DFT results

TiTaPt₆ (P4/mmm) was studied in DFT-r2SCAN, where its electron occupation of the 3d subshell per titanium atom equals 2.7, its titanium 3d band centre (filled states only, Fermi level at zero) equals -3.30 eV, its electron occupation of the 5d subshell per tantalum atom equals 3.8, its tantalum 5d band centre (filled states only, Fermi level at zero) equals -4.64 eV, its electron occupation of the 5d subshell per platinum atom equals 8.9 and its platinum 5d band centre (filled states only, Fermi level at zero) equals -4.49 eV.
Within DFT-HSE06, RbGdCdS3 (Cmcm) is found to have a calculated Eg of 3.64 eV.
Within r2SCAN+U, Li4Cr2(HPO4)3(PO4) (P1) is found to have an average QTAIM atomic volume of Li of 3.1 Å^3, an average QTAIM atomic volume of Cr of 9.1 Å^3, an average QTAIM atomic volume of H of 1.4 Å^3, an average QTAIM atomic volume of P of 2.8 Å^3 and an average QTAIM atomic volume of O of 15.4 Å^3.
chlorobenzoic acid (P2₁) was studied in r2SCAN+rVV10, where its pressure coefficient of the band gap dE_g/dP equals -65.1 meV/GPa, its calculated volumetric deformation potential of the energy gap equals 0.86 eV, its calculated volume deformation potential of the minimum direct band gap equals 0.36 eV and its bulk modulus under hydrostatic loading equals 13.2 GPa.
CoPt2Cu (P4/mmm) was studied in DFT-r2SCAN, where its density of states at the Fermi energy including spin-orbit interaction equals 0.64 per eV per atom and its cohesive energy with SOC equals 4.86 eV/atom.
SrNiPdIn₅ (Imm2) was studied in DFT-r2SCAN, where its ε2 at 0.5 eV excluding the intraband (Drude) term equals 37, its ε2 at 0.75 eV excluding the intraband (Drude) term equals 42, its ε2 at 1 eV excluding the intraband (Drude) term equals 53, its ε2 at 1.25 eV excluding the intraband (Drude) term equals 43, its ε2 at 1.5 eV excluding the intraband (Drude) term equals 30 and its ε2 at 2 eV excluding the intraband (Drude) term equals 20.
Within DFT-r2SCAN, Ca₄RuIn (C2/c) is found to have a Drude plasma frequency of 2.42 eV, a vF,rms of 4.01 ×10⁵ m/s, a resistivity–mean free path product (ρλ) of 35.8 ×10⁻¹⁶ Ω m², a ħω_p,min of 1.41 eV, a largest principal value of ωp of 3.61 eV and a ρλ product along the best axis of 17.0 ×10⁻¹⁶ Ω m².
Within DFT-r2SCAN, Gd₅Ga₃ (P4/ncc) is found to have an average QTAIM atomic volume of Gd of 23.2 Å^3 and an average QTAIM atomic volume of Ga of 31.8 Å^3.
Within DFT-r2SCAN, Y3Co3Ru (Cmcm) is found to have a formation energy per atom of -0.15 eV/atom.
Mo2Cr (Cmcm) was studied in DFT-r2SCAN, where its magnetic moment equals 0.00 μB/atom.
Co₇Ni₉ (Pm3̄m) was studied in DFT-r2SCAN, where its reflectivity at 450 nm equals 62 %, its reflectivity at 550 nm equals 60 %, its reflectivity at 633 nm equals 58 % and its reflectivity at 650 nm equals 60 %.
Within DFT-r2SCAN, the 119Sn nuclear gamma resonance (NGR) spectrum of Ru₂TiSn (P4/mmm) is found to have a Sn IS vs. CaSnO₃ or SnO₂ of 1.16 mm/s, a Sn Mössbauer ΔEQ of -0.66 mm/s, a Vzz at the Sn nucleus of 7.92 ×10²¹ V/m² and a η of the EFG at Sn of 0.00.